orthorhombic LaPS (space group Pnma, No. 62); HSE; clamped-ion dielectric permittivity ε(∞): 8.67; RI: 2.94; linear birefringence: 0.212; optical reflectivity at photon energies below E$_g$: 0.243; optical polarizability: 12.0 Å³ per formula unit